Task: estimate the PBEsol result for BaWS4 (I41/a).
Answer: effective mass of electrons 1.29 m0

Q: What does rev-vdW-DF2 give for triclinic BiCdRbBr3Cl3 (#1) (remark: doubtful)?
A: The effective mass of electrons is 0.98 m0.

Q: What does PBEsol give for hexagonal AlRbPH (#186)?
A: The effective mass of electrons is 0.43 m0.

Q: What does GLLB-SC give for hexagonal TiSiC2 (#186)?
A: The effective mass of electrons is 0.48 m0.

Q: What does r2SCAN give for cubic RbCsSe (#216)?
A: The effective mass of electrons is 0.34 m0.

Q: What does r2SCAN+SOC give for NaAgPbSnCl6 (R3)?
A: The effective mass of electrons is 1.80 m0.

Q: What does PBEsol give for AgMgZnGaS4 (I-4)?
A: The effective mass of electrons is 0.19 m0.

Q: What does r2SCAN give for monoclinic In2ScAlN4 (#8)?
A: The effective mass of electrons is 0.21 m0.

Q: What does PBEsol give for tetragonal AgCs2I (#123) (remark: doubtful)?
A: The effective mass of electrons is 0.30 m0.

Q: What does LDA give for GeAs4STe6 (P-3m1) (remark: doubtful: the gap is so narrow that the bands may be inverted)?
A: The effective mass of electrons is 0.15 m0.

Task: estimate the HSE06 result for Cd3SnTe4 (I-42m) (remark: doubtful).
Answer: effective mass of electrons 0.26 m0

Task: estimate the PBEsol result for In2Al3As2Sb3 (Imm2).
Answer: effective mass of electrons 0.05 m0

Q: What does PBEsol+U give for tetragonal GaCo2LiS4 (#121) (remark: doubtful)?
A: The effective mass of electrons is 2.03 m0.

Q: What does rMS-RPBEl give for triclinic Mg2Si2P2SbAs (#1)?
A: The effective mass of electrons is 0.31 m0.

Q: What does r2SCAN give for orthorhombic HgCd2SSe2 (#36)?
A: The effective mass of electrons is 0.07 m0.

Task: estimate the r2SCAN result for hexagonal PbKSb (#186) (remark: doubtful).
Answer: effective mass of electrons 0.25 m0

Task: estimate the PBEsol result for cubic ZrAg3KSe4 (#215).
Answer: effective mass of electrons 0.26 m0

Task: estimate the PBEsol result for chalcopyrite zinc germanium nitride.
Answer: effective mass of electrons 0.17 m0

Task: estimate the HSE06 result for Mg3AlGaO6 (R3m).
Answer: effective mass of electrons 0.35 m0

Q: What does PBEsol give for rhombohedral B2Sc3N5 (#160) (remark: doubtful)?
A: The effective mass of electrons is 1.61 m0.

Q: What does vdW-DF2 give for rhombohedral Zn4CdS3Se2 (#160)?
A: The effective mass of electrons is 0.09 m0.

Q: What does SOGGA give for tetragonal SnMnSr2O6 (#87)?
A: The effective mass of electrons is 0.86 m0.

Q: What does HISS give for orthorhombic ZnMg3Se2Te2 (#38)?
A: The effective mass of electrons is 0.20 m0.

Q: What does LAK give for trigonal Sn2As2STe4 (#164) (remark: doubtful)?
A: The effective mass of electrons is 0.15 m0.